DFT results

Task: estimate the HISS result for a (110)-oriented surface of Zr₃CAs in Cmcm, orthorhombic (13.3 Å slab).
Answer: work function Φ 3.46 eV

Q: What does DFT-r2SCAN give for the (110) surface of ScHfZn2 in Fm-3m (9.3 Å film)?
A: The work function Φ is 4.06 eV.

Q: What does SG4 give for a (100)-oriented surface of V₅Ge in Cmmm, orthorhombic (6.2 Å slab)?
A: The work function Φ is 4.78 eV.

Q: What does vdW-DF2 give for a (110)-oriented surface of CoAgCu in C2/m, monoclinic (10.1 Å slab)?
A: The work function Φ is 4.55 eV.

Task: estimate the PBEsol+SOC result for the (100) surface of FeRh2Sn in I4/mmm (4.1 Å film).
Answer: work function Φ 4.66 eV

Q: What does DFT (LDA) give for an isolated sheet of Ti₂SiAsTe₂ in P4̄m2, tetragonal (2-layer stack)?
A: The work function Φ is 4.87 eV.

Task: estimate the DFT-r2SCAN result for the (10-11) surface of Co2CuSn4 in R-3m (7.0 Å film).
Answer: work function Φ 4.43 eV

Task: estimate the DFT-HSE06 result for a (112̄0)-oriented surface of Sc₂SbS in R3m, rhombohedral (9.3 Å slab).
Answer: work function Φ 3.85 eV